r2SCAN meta-GGA run on Sr3SiO in Pnma, (100) surface, 14.1 Å film finished: surface energy γ = 0.64 J/m²
MACE-MPA-0 (machine-learned potential) run on LaNiGa3 in I-4m2, (100) surface, 4.2 Å film finished: surface energy γ = 0.97 J/m²